Computed values

Q: What does r2SCAN+rVV10 give for Si₂H₆/β-Ga₂O₃(010) (clean surface) (coverage 0.73 per nm², reacted: split into Si2H5 (on O) and H (on Ga), 1 Si-H bond opened) (remark: not checked against measurements; the surface is metastable, as it has a lower form; other products may be lower)?
A: The reactive adsorption energy from the gas (negative if exothermic) is -2.73 eV.

Q: What does HSE06-D3//r2SCAN+rVV10 give for H₂O₂ on clean monoclinic HfO₂(1̄11) (coverage 0.76 per nm², reacted: split into O2H (on Hf) and H (on O), 1 O-H bond opened) (remark: other products may be lower)?
A: The reactive adsorption energy from the gas (negative if exothermic) is -2.05 eV.

Q: What does RPBE-D3//r2SCAN+rVV10 give for atomic N on unsupported 1L WS₂ (coverage 0.72 per nm², reacted: NS (with S from the surface, on W)) (remark: not checked against measurements; other products may be lower)?
A: The reactive adsorption energy from the gas (negative if exothermic) is -2.85 eV.

Task: estimate the RPBE-D3//r2SCAN+rVV10 result for HCl over fluorinated m-ZrO₂(001) (7.5 F_br per nm²) (coverage 0.93 per nm², reacted: split into Cl (on Zr) and H (on O), 1 Cl-H bond opened) (remark: not checked against measurements).
Answer: reactive adsorption energy from the gas (negative if exothermic) -0.92 eV

Q: What does rev-vdW-DF2 give for BuSH adsorbed on bare RuAl(110) (coverage 1.00 per nm², reacted: split into C4H9S (on Ru) and H (on Ru), 1 S-H bond opened) (remark: the same calculation in r2SCAN+rVV10 missed its lab check; other products may be lower)?
A: The reactive adsorption energy from the gas (negative if exothermic) is -3.03 eV.

Q: What does r2SCAN+rVV10 give for SiMe3(NMe2) adsorbed on bare Mo(110) (coverage 0.89 per nm², reacted: split into SiC4H12N (on Mo) and CH3 (on Mo), 1 Si-C bond opened) (remark: this method missed its lab check; other products may be lower)?
A: The reactive adsorption energy from the gas (negative if exothermic) is -2.39 eV.

Q: What does r2SCAN+rVV10 give for SiH4 adsorbed on bare Co(0001) (coverage 1.19 per nm², reacted: split into SiH3 (on Co) and H (on Co), 1 Si-H bond opened) (remark: this method missed its lab check)?
A: The reactive adsorption energy from the gas (negative if exothermic) is -2.32 eV.

Task: estimate the RPBE-D3//r2SCAN+rVV10 result for GeCl₄ on OH/H-terminated Si(100)-(2×1), one of each per dimer, with the OH groups all on one side of the dimer row (coverage 0.85 per nm², reacted: split into GeCl3 (on Si) and Cl (on Si), 1 Ge-Cl bond opened) (remark: not checked against measurements; the clean slab may have lower forms; other products may be lower).
Answer: reactive adsorption energy from the gas (negative if exothermic) -1.22 eV

Q: What does r2SCAN+rVV10 give for adsorbed F₂ on the Si₀.₅Ge₀.₅(100)-2×1 surface with singly Cl-terminated dimers (one Cl per dimer atom) (coverage 0.82 per nm², reacted: split into 2 × F (on Si), 1 F-F bond opened) (remark: not checked against measurements; one random arrangement of the alloy; other products may be lower)?
A: The reactive adsorption energy from the gas (negative if exothermic) is -7.06 eV.

Q: What does r2SCAN+rVV10 give for ZnEt2 adsorbed on bare amorphous InGaZnO4 (coverage 0.86 per nm², reacted: split into ZnC2H5 (on O) and C2H5 (on In), 1 Zn-C bond opened) (remark: not checked against measurements; one small patch, and a learned potential made the glass; other products may be lower)?
A: The reactive adsorption energy from the gas (negative if exothermic) is -2.83 eV.

Q: What does RPBE-D3//r2SCAN+rVV10 give for α-cristobalite SiO₂(101) with 4.9 Si-CH₃ per nm² and adsorbed O₃ (coverage 0.61 per nm², reacted: CH3O3 (with CH3 from the surface, on Si)) (remark: not checked against measurements; other products may be lower)?
A: The reactive adsorption energy from the gas (negative if exothermic) is -2.22 eV.

Q: What does vdW-DF2 give for H₂S adsorbed on bare Ti-terminated TiN(111) (coverage 1.08 per nm², reacted: split into S (on Ti) and 2 × H (on Ti), 2 S-H bonds opened) (remark: the same calculation in r2SCAN+rVV10 missed its lab check; other products may be lower)?
A: The reactive adsorption energy from the gas (negative if exothermic) is -6.06 eV.

Task: estimate the optB88-vdW result for hexafluorobutadiene adsorbed on bare C54-TiSi2(001) (coverage 0.64 per nm², reacted: split into C4F3 (on Si and Ti) and 3 × F (on Ti), 3 C-F bonds opened) (remark: not checked against measurements; the thin slab distorts; the surface is metastable, as it has a lower form; other products may be lower).
Answer: reactive adsorption energy from the gas (negative if exothermic) -8.65 eV

Task: estimate the rev-vdW-DF2 result for BuSH adsorbed on bare W(110) (coverage 0.88 per nm², reacted: split into C4H9S (on W) and H (on W), 1 S-H bond opened) (remark: the same calculation in r2SCAN+rVV10 missed its lab check; other products may be lower).
Answer: reactive adsorption energy from the gas (negative if exothermic) -3.43 eV

Q: What does rev-vdW-DF2 give for tricarbonyl(1,3-cyclohexadiene)ruthenium adsorbed on bare Ru(0001) (coverage 0.99 per nm², reacted: split into RuC8H8O2 (on Ru) and CO (on Ru), 1 Ru-C bond opened) (remark: the same calculation in r2SCAN+rVV10 missed its lab check; other products may be lower)?
A: The reactive adsorption energy from the gas (negative if exothermic) is -4.30 eV.

Q: What does HSE06-D3//r2SCAN+rVV10 give for B2H6 adsorbed on amorphous Al2O3 with 7.2 OH per nm² (coverage 0.90 per nm², reacted: 1 of its B on 1 O, rearranged, and in the adsorbate 1 B-H bond opened) (remark: not checked against measurements; one small patch, and a learned potential made the glass; the surface is metastable, as it has a lower form; other products may be lower)?
A: The reactive adsorption energy from the gas (negative if exothermic) is -0.98 eV.

Task: estimate the RPBE result for AsH₃/NiAl(110), clean surface (coverage 1.08 per nm², reacted: split into AsH (on Al and Ni) and 2 × H (on Ni), 2 As-H bonds opened) (remark: the same calculation in r2SCAN+rVV10 missed its lab check; other products may be lower).
Answer: reactive adsorption energy from the gas (negative if exothermic) -1.17 eV

Q: What does RPBE-D3//r2SCAN+rVV10 give for AlMe3 adsorbed on GaN(0001), with three Cl for every four top Ga atoms (coverage 0.95 per nm², reacted: split into AlC2H6Cl (with Cl from the surface, unbound) and CH3 (on Ga), 1 Al-C bond opened) (remark: not checked against measurements; the slab has an unscreened polarization field; counts from the monomer, though the vapour can be largely dimers; other products may be lower)?
A: The reactive adsorption energy from the gas (negative if exothermic) is -1.04 eV.

Q: What does RPBE-D3//r2SCAN+rVV10 give for amorphous Si₃N₄ with 4.3 F and 4.3 NH per nm², with adsorbed H₂O (coverage 0.86 per nm², reacted: split into OH (on Si) and H (on N), 1 O-H bond opened) (remark: not checked against measurements; one small patch, and a learned potential made the glass; the surface is metastable, as it has a lower form; other products may be lower)?
A: The reactive adsorption energy from the gas (negative if exothermic) is -1.42 eV.

Task: estimate the r2SCAN+rVV10 result for TDMAHf on a bare titanium (0001) surface (coverage 0.84 per nm², reacted: split into HfC8H23N4 (on Ti) and H (on Ti), 3 C-H bonds opened and 2 Hf-H bonds formed) (remark: this method missed its lab check; the slab's magnetism is unchecked; the slab's magnetism is probably much exaggerated; other products may be lower).
Answer: reactive adsorption energy from the gas (negative if exothermic) -6.46 eV

Q: What does rev-vdW-DF2 give for FNO adsorbed on bare Cu(111) (coverage 1.14 per nm², reacted: split into F (on Cu) and NO (on Cu), 1 F-N bond opened) (remark: the same calculation in r2SCAN+rVV10 missed its lab check)?
A: The reactive adsorption energy from the gas (negative if exothermic) is -1.89 eV.

Q: What does r2SCAN+rVV10 give for Br₂ adsorbed on Ir(111)-(2×2)-O with 0.25 ML O in fcc hollows (coverage 0.98 per nm², reacted: split into 2 × Br (on Ir), 1 Br-Br bond opened) (remark: not checked against measurements; other products may be lower)?
A: The reactive adsorption energy from the gas (negative if exothermic) is -3.25 eV.

Task: estimate the RPBE-D3//r2SCAN+rVV10 result for Si2Cl6 adsorbed on hydroxylated bixbyite Y2O3(111), with 3.1 bridging OH per nm² (coverage 0.52 per nm², reacted: split into Si2Cl5 (on O and Y) and Cl (on Y), 1 Si-Cl bond opened) (remark: not checked against measurements; other products may be lower).
Answer: reactive adsorption energy from the gas (negative if exothermic) -4.16 eV

Q: What does ωB97M-V//r2SCAN+rVV10 give for SiH(NMe2)3 adsorbed on bare AlN(10-10) (coverage 1.08 per nm², reacted: split into SiC4H13N2 (on Al and N) and C2H6N (on Al), 1 Si-N bond opened) (remark: not checked against measurements; other products may be lower)?
A: The reactive adsorption energy from the gas (negative if exothermic) is -4.39 eV.